DFT results

vdW-DF2 predicts that stannite-type copper cobalt tin sulfide has a spin moment of Co of 2.06 μB.